Computed values

Formula; System; Theory; Remark; Result
an O vacancy with added H and F near the interface of amorphous Al2O3 on β-Ga2O3(-201); 1.1 Å into the β-Ga2O3 from interface 1; HISS; "one site in one model; its depth differs with its charge; not checked against measurements"; "passivation reaction energy (negative if exothermic) exchanging atoms with H2 molecules and F2 molecules (Fermi level at mid-gap of β-Ga2O3) -5.77 eV; passivation reaction energy (negative if exothermic) from HF (Fermi level at mid-gap of β-Ga2O3) -2.73 eV"
O vacancy with added H and F near the interface of orthorhombic Hf0.5Zr0.5O2(100) on amorphous SiO2; 0.3 Å deep in the o-phase Hf0.5Zr0.5O2, relative to interface 1; HSE06; "one site in one model; not checked against measurements"; "passivation reaction energy (negative if exothermic) exchanging atoms with H2 molecules and F2 molecules (Fermi level at mid-gap of orthorhombic Hf0.5Zr0.5O2) -4.09 eV; passivation reaction energy (negative if exothermic) from HF (Fermi level at mid-gap of orthorhombic Hf0.5Zr0.5O2) -1.18 eV"
V_O + H + F complex near the a-SiO2/a-InGaZnO4 interface; 2.2 Å into the a-InGaZnO4 from interface 1; r²SCAN; "one site in one model; a lower structure may be missing; not checked against measurements"; "passivation reaction energy, atom exchange with H2 and F2 molecules, negative for an exothermic reaction, with the Fermi level at mid-gap of amorphous InGaZnO4 -5.34 eV; reaction energy for defect + HF → passivated defect (negative if exothermic), Fermi level at midgap of amorphous InGaZnO4 -2.52 eV"
regular Si-Si bond with added H and F near the interface of SiO2 on Si(001) (model 3); in the silicon, 1.6 Å away from interface 1; HISS; "one site in one model; its depth differs with its charge; not checked against measurements"; "ΔE_rxn for passivation against H2 and F2 molecules at a mid-gap EF of Si (negative exothermic) -3.98 eV; passivation reaction energy (negative if exothermic) from HF (Fermi level at mid-gap of Si) -0.94 eV"